MgO (Fm-3m), vacancy of Mg next to interstitial H, charge -1 by r2SCAN (remark: such values missed their lab check, which had only other elements; the frozen core may make Mg's shifts 10 to 20% too large) => initial-state Mg 2p binding-energy shift from the perfect crystal (mean over 4 atoms 2.7 Å from the defect's centre) -0.21 eV, initial-state Mg 2p binding-energy shift from the perfect crystal (one atom 2.9 Å from the defect's centre) -0.51 eV, initial-state Mg 2p binding-energy shift from the perfect crystal (mean over 4 atoms 3.3 Å from the defect's centre) -0.51 eV, initial-state Mg 2p binding-energy shift from the perfect crystal (one atom 4.3 Å from the defect's centre) -0.58 eV, initial-state Mg 2p binding-energy shift from the perfect crystal (one atom 4.7 Å from the defect's centre) -0.65 eV